PBEsol predicts that manganite (HMnO2) (under +1.5% shear between [100] and [010]) has a CBM effective mass of 1.51 mₑ.